Computed values

Q: What does ωB97M-V//ωB97X-D3(BJ) give for the gas-phase dissociative electron attachment e⁻ + AsMe2(NEt2) → AsMe2 + NEt2⁻ (remark: not checked against measurements)?
A: The E<sub>th</sub> (thermochemical, 0 K) is 1.69 eV.

Task: estimate the G0W0@ωB97X-D3(BJ)//ωB97X-D3(BJ) result for gaseous S(OtBu)2 (name: bis(tert-butoxo)sulfur).
Answer: ionisation energy of occupied level 7, counted from the highest, degenerate levels grouped 13.1 eV, ionisation energy of occupied level 8, counted from the highest, degenerate levels grouped 13.3 eV, ionisation energy of occupied level 9, counted from the highest, degenerate levels grouped 13.7 eV, ionisation energy of occupied level 10, counted from the highest, degenerate levels grouped 14.1 eV, ionisation energy of occupied level 11, counted from the highest, degenerate levels grouped 14.5 eV and ionisation energy of occupied level 12, counted from the highest, degenerate levels grouped 15.4 eV

Task: estimate the DD-PBE0 on HSE06 geometries result for the magnesium-niobium pair (MgHf–NbHf) in baddeleyite-type HfO<sub>2</sub> (charge -2, spin 1/2, about C1 symmetry, nucleus: Hf with 7 O at 2.06 to 2.27 Å, 3.28 Å from the atom with the most spin).
Answer: Voronoi spin population of the atom 0.000 electrons

Q: What does DD-r²SCAN give for substitutional gold on the zirconium site (AuZr) in monoclinic ZrO<sub>2</sub> (P2<sub>1</sub>/c) (spin-polarized, total moment 1 μB at charge state 0 and 0 μB at charge state -1) (remark: one charge is never the lowest (negative U); such values missed their lab check)?
A: The spectral width of the emission at T = 0 K (e⁻ capture, initial q = 0) is 0.61 eV.

Q: What does optB86b-vdW on r²SCAN geometries give for substitutional rhenium on the nickel site (ReNi) in trigonal Al<sub>3</sub>Ni<sub>2</sub> (P-3m1) (remark: not checked against measurements)?
A: The Re impurity formation energy, referenced to bulk Re and bulk Ni is 2.31 eV.

Q: What does CCSD(T) with measured sublimation enthalpies give for the reaction 1/3 [CuCl]3(g) + 1/2 H2(g) → Cu(s) + HCl(g)?
A: The heat of reaction at 298 K (ΔH) is 0.10 eV.

Q: What does DD-PBE0 on HSE06 geometries give for the nitrogen-sodium pair (NO–NaZn) in wurtzite ZnO (P6<sub>3</sub>mc) (charge +2, spin 1, about C1 symmetry, nucleus: O with 4 Zn at 1.92 to 1.98 Å, 2.96 Å from the atom with the most spin)?
A: The ¹⁷O isotropic hyperfine coupling constant is -3.15 MHz, the anisotropic ¹⁷O hyperfine coupling constant b (A∥ = a + 2b) is -1.55 MHz, the oxygen-17 quadrupole coupling constant (QCC) is -0.81 MHz and the Voronoi spin population of the atom is 0.017 electrons.

Q: What does rev-vdW-DF2 give for the band of the scissor of NH2 bonded to Hf (mixed with the scissor of NH2 bonded to Hf and Si; 3 modes per cell) at the reacting site before the step N-H* + N-Hf(NH2)3* → (N)2Hf(NH2)2* + NH3 (earlier: HfCl4 binds at N-H and loses Cl as HCl, then NH3 replaces the grafted group's Cl with NH2, releasing HCl (three times)) on β-Si<sub>3</sub>N<sub>4</sub>(0001) (NH<sub>2</sub>: 6.0 nm⁻², NH: 6.0 nm⁻²) (in-plane cell area of 1.5 nm²) (remark: such values missed their lab check in r2SCAN+rVV10)?
A: The mean harmonic wavenumber weighted by IR intensity is 1503 cm^-1.

Q: What does DFT-r2SCAN give for an extra Na atom in amorphous GeSe (charge +1, mean over cells' lowest sites) (remark: this method missed its lab check; a learned potential made the glass)?
A: The nearest-neighbour distance from Na is 2.86 Å.

Q: What does RPBE//r²SCAN+rVV10 give for the reaction SiH2Cl2(g) + Cl* → H* + SiHCl3(g) (exchange with a surface group; the two bonds swap partners) at a surface Sn atom next to Ge on Ge(001)-(2×1):Cl (A = 2.56 nm² per surface cell) (remark: not checked against measurements)?
A: The transition-state energy relative to the adsorbed state is 1.45 eV, the relative energy of the transition state (zero = separated reactants) is 1.86 eV, the backward barrier from the adsorbed products is 1.83 eV and the effective energy barrier including the desorption step (largest climb from any state to any later state) is 1.86 eV.

Task: estimate the transition-state theory with Eckart tunneling on PW6B95-D3(BJ)//ωB97X-D3(BJ) result for the gas-phase protolysis Co(Me-amd)2 + N2H4 → Co(Me-amd)(NH2NH) + HMe-amd (HMe-amd: N,N'-dimethylacetamidine, Me-amd: N,N'-dimethylacetamidinate) (remark: the same calculation in ωB97M-V missed its lab check on rates; in ωB97M-V at 300 °C it's limited by the products' separation, so only an upper bound; a ground state's spin is unsure; overstated, as the saddle lies below the reactants).
Answer: log10 k at 100 °C (high-pressure limit, k in cm³ molecule⁻¹ s⁻¹) -18.1, log10 k at 200 °C (high-pressure limit, k in cm³ molecule⁻¹ s⁻¹) -15.7, log10 k at 300 °C (high-pressure limit, k in cm³ molecule⁻¹ s⁻¹) -14.2 and log10 k at 400 °C (high-pressure limit, k in cm³ molecule⁻¹ s⁻¹) -13.3

Task: estimate the rev-vdW-DF2//r²SCAN+rVV10 result for the reaction SiH3Cl(g) → SiH2Cl* + H* (dissociative adsorption) at neighbouring atoms of two dimers in one row (bare Si and bare Si) on otherwise H-covered Si(001) with a (2×1) reconstruction (A = 2.36 nm² per surface cell) (remark: not checked against measurements).
Answer: E<sub>ads</sub> before reaction (negative = bound) -0.41 eV and ΔE<sub>rxn</sub> from the separated reactants to the product -2.51 eV

Task: estimate the DFT-r2SCAN result for a Ga atom (bonded to 4 O; 3.98 Å from the defect) at an O vacancy holding one H (charge -1; as H on metal; the missing O was bonded to 1 In and 2 Ga; nearest metals Ga at 1.6 Å, In at 1.7 Å, Ga at 2.2 Å, Ga at 3.3 Å and In at 3.4 Å) in amorphous oxide of In and Ga in the atomic ratio 1:5 (remark: not checked against measurements; a learned potential made the glass; metals trap two of the electrons, and in HSE06 such forms are almost never as stable as charge +1; includes a lasting rearrangement of the glass; without the cell's charged background, about 0.2 eV higher per unit of positive charge; with the core hole its sign may differ).
Answer: initial-state contribution to the Ga 1s binding energy shift from the average over Ga atoms in the defect-free film -0.10 eV and initial-state Ga 1s core-level binding energy shift relative to the same atom in the defect-free structure 0.12 eV

Q: What does DFT-r2SCAN give for an ordered substitutional alloy with Al occupying 1/8 of the Ga sites in GaAs (F-43m) (neutral Ga<sub>7</sub>AlAs<sub>8</sub> supercell, space group F-43m, (111)[11-2] shear, all other stress components relaxed)?
A: The shear-induced dilatation at 1.4% shear strain is 0.0 %, the shear-induced dilatation at 3.5% shear strain is 0.0 %, the shear-induced dilatation at 7% shear strain is -0.1 %, the shear-induced dilatation at 10.5% shear strain is -0.2 %, the shear-induced dilatation at 14% shear strain is -0.4 % and the shear-induced dilatation at 17.5% shear strain is -0.6 %.

Q: What does HSE06 on r²SCAN geometries give for an O atom (bonded to 1 In and 2 Ga at 1.84 to 2.12 Å) (the higher in coupling of 2 such) in amorphous oxide of In and Ga in the atomic ratio 1:2 (non-defective cell, melt-quench realization 4) (remark: such values missed their lab check; a learned potential made the glass; the sign means little, as η is near 1)?
A: The ¹⁷O QCC (C_Q) is 5.02 MHz.

Task: estimate the HSE06-D3(BJ)//r²SCAN+rVV10 result for the reaction Pb(NMe2)2* → Pb vacancy + Pb(NMe2)2(g) at a top Pb atom (originally bonded to 7 F) on beta-PbF<sub>2</sub> (111) (surface area of 1.35 nm² per cell) (remark: not checked against measurements; may include a rearrangement of the surface; the vacancy's form may be peculiar to r2SCAN+rVV10).
Answer: E<sub>des</sub>(etch product) 2.11 eV

Q: What does DFT-r2SCAN give for an O atom (bonded to 1 In and 3 Zn; 3.35 Å from the defect) (the lower in shift of 2 such) at an O vacancy holding one H (charge -1; as H on metal; the missing O was bonded to 1 In and 3 Zn; nearest metals Zn at 1.5 Å, Zn at 1.9 Å, In at 2.2 Å, Zn at 2.7 Å and Zn at 2.9 Å) in amorphous oxide of In and Zn in the atomic ratio 1:3 (remark: not checked against measurements; a learned potential made the glass; it may ionize in a larger cell; metals trap two of the electrons, and in HSE06 such forms are almost never as stable as charge +1; without the cell's charged background, about 0.2 eV higher per unit of positive charge; with the core hole its sign may differ)?
A: The initial-state contribution to the O 1s binding energy shift from the average over O atoms in the defect-free film is -0.38 eV and the initial-state O 1s core-level binding energy shift relative to the same atom in the defect-free structure is -0.11 eV.

Task: estimate the r²SCAN+rVV10 result for Nd-substituted Pbca HfO<sub>2</sub> (antipolar orthorhombic), Nd/(all cations) = 6.25%, compensating O vacancy site fraction = 1.56% (epitaxially strained to the (001) plane of the polar phase at -2% biaxial strain, in its own lowest-energy orientation, single Hf<sub>30</sub>Nd<sub>2</sub>O<sub>63</sub> SQS).
Answer: effective coordination number of neodymium 6.4, d<sub>mean</sub>(Nd), bond length 2.341 Å, effective coordination number of hafnium 6.7, d<sub>mean</sub>(Hf), bond length 2.132 Å, effective coordination number of oxygen 3.4 and d<sub>mean</sub>(O), bond length 2.135 Å

Task: estimate the RPBE result for interstitial Cl in Fe (Im-3m) (ferromagnetic, most stable site, Cl next to 6 Fe).
Answer: shortest Cl-Fe interatomic distance 2.00 Å and distance between the Cl atom and the closest Fe site of the perfect lattice 1.43 Å

Task: estimate the LC-ωPBE-D3(BJ)/SMD//B3LYP-D4 with no outer waters result for the aqueous conversion of [WO(C6H4O2)2(OH)]⁻ (distorted octahedral, singlet, ligand bound by 4 phenolic O) to [WO2(C6H4O2)(C6H5O2)(H2O)]⁻ (octahedral, singlet, ligand bound by 3 phenolic O, protonated at phenolic O) (balanced by liquid water; ligand, in any protonation state: catecholate) (remark: not checked against measurements).
Answer: ΔG⦵ at 25 °C 7.2 kJ mol⁻¹

Task: estimate the ωB97X-D3(BJ) result for gas-phase abstraction from W(CH<sub>3</sub>)<sub>6</sub> by CH<sub>3</sub> to form W(CH<sub>2</sub>)(CH<sub>3</sub>)<sub>5</sub> and CH<sub>4</sub> (remark: a species has a lower, rearranged form).
Answer: molar reaction entropy Δ<sub>r</sub>S at T = 298 K and p = 1 bar 15.6 J/(mol K) and zero-point energy correction to the reaction enthalpy 1.9 kJ mol⁻¹

Q: What does r²SCAN ΔSCF on r²SCAN+rVV10 geometries give for a C atom (in C6H6N; bonded to H and 2 C; one of 5 alike) of the adsorbed product of the step OH* + aniline → NHPh* + H2O on amorphous SiO2 with 4.1 OH per nm² (coverage 0.69 per nm²) (remark: not checked against measurements; one small patch, and a learned potential made the glass; the surface is metastable, as it has a lower form; the product may have lower forms)?
A: The core-level C 1s binding-energy shift (relative to C bonded to H and 2 C in gaseous aniline, C-C 1.39 to 1.40 Å) is 0.11 eV, the initial-state part of the C 1s shift (relative to C bonded to H and 2 C in gaseous aniline, C-C 1.39 to 1.40 Å) is 0.77 eV and the final-state (screening) part of the C 1s shift (relative to C bonded to H and 2 C in gaseous aniline, C-C 1.39 to 1.40 Å) is -0.66 eV.

Task: estimate the r²SCAN+rVV10 result for an isolated Ir adatom at a close-packed step edge of Al(100) (remark: this method missed its lab check on barriers; the adatom is metastable, as it's lower once it enters or rearranges the surface; it may sink or react before it hops).
Answer: diffusion barrier for hopping along the lower step edge 0.921 eV

Task: estimate the r²SCAN+rVV10 result for the (110) surface of α-PbO2-type (Pbcn) GeO2 (with water at a chemical potential of -1.0 eV from a free molecule's energy at 0 K, lowest termination found) (remark: not checked against measurements).
Answer: surface water coverage 6.1 H2O per nm²